Formula	System	Method	Remark	Result
isolated slab with 4 metal-atom layers built from bulk ferroelectric Pca21 Hf₀.₅Zr₀.₅O₂ in the (011) orientation	[001] polar axis, Hf and Zr on alternating atomic planes, adsorption of 3 H₂O per face plus transfer of 1 H⁺ from the positive to the negative face in each 37 Å² cell	r²SCAN+rVV10	not checked against measurements; sensitive to the arrangement of H	vacuum level offset ΔE_vac (positive polar face minus negative polar face) 0.84 eV; IE shift vs. bare film (from bulk Ev, avg. of both faces) -0.06 eV
isolated slab with 8 metal-atom layers built from bulk ferroelectric Pca21 ZrO₂ in the (011) orientation	polar direction c, 38 Å² surface cell with 1 H⁺ attached to the negative face and 1 F⁻ to the positive face	LDA on r²SCAN+rVV10 geometries	not checked against measurements; sensitive to the arrangement of H	vacuum level offset ΔE_vac (positive polar face minus negative polar face) 2.23 eV